Simulation summary

Cu_Rh (14-fold site) in Ti₂FeRh₅B₂ in No. 127 (site fraction 1/20) was studied in PBEsol, where its density of states N(E) averaged over approximately EF ± 0.4 eV equals 0.753 states/eV per atom, its spin polarization near the Fermi level equals -30.20 %, its total spin moment ms of the cell equals 14.81 μ_B and its largest on-site spin moment equals 3.074 μ_B. Ta_Hf (site 2 of 2) in Hf₂Pt₂S₃Se₅ in No. 156 (site fraction 1/8) was studied in rSCAN, where its calculated occupied-unoccupied gap equals 0.000 eV. Pb substituting for Ti in NiAs-type TiSe in P63/mmc (1 in 18) was studied in HSE06, where its ΔE_sub equals 4.1 eV. Within BEEF-vdW, B_Si in Cu₂FeSiS₄ in No. 31 (site fraction 1/4) (remark: doubtful: the moment doesn't fit the electron count, so bands are partly filled on this k-mesh) is found to have a total spin moment ms of the cell of 16.7 μ_B and a largest on-site spin moment of 3.249 μ_B. Within r2SCAN, cesium calcium iodide (10-10) in No. 167 (5.0-Å-thick slab) is found to have an E_vac − E_CBM of 2.0 eV. Within PBEsol, V_Rh[0] in RhPO₅ in No. 15 (pure-element reservoirs, 28-atom supercell) is found to have a defect formation enthalpy ΔHf of 7.6 eV. Within r2SCAN, PdAuSnSb in P3m1 is found to have an E_f of -0.3 eV atom⁻¹. Within PBEsol, Sc₄SbS₃ in No. 194 is found to have a density of states N(E) averaged over approximately EF ± 0.4 eV of 0.493 states/eV per atom. A neutral Ga vacancy (site 1 of 4) in Ga2AlNP2 in Cm (36-atom cell, from the pure elements) was studied in PET-OMAD-S (machine-learned potential), where its defect formation enthalpy ΔHf equals 1.0 eV. Te_Mo[0] in WMoS₃Te in No. 160 (54-atom host supercell) was studied in rVV10 (remark: doubtful: the moment doesn't fit the electron count, so bands are partly filled on this k-mesh), where its calculated occupied-unoccupied gap equals 0.000 eV. Within PET-OMat-S (machine-learned potential), Hᵢ[0] in Sb₃O₄Cl in No. 13 (pure-element reservoirs, 32-atom supercell) is found to have a defect formation enthalpy ΔHf of 0.4 eV. CeOBiS₂ (101) in No. 129 (7.8-Å-thick slab) was studied in PBEsol, where its mean nearest-neighbour distance equals 2.488 angstrom, its slab thickness between the outermost nuclei equals 6.246 angstrom and its shortest interatomic distance equals 2.082 angstrom.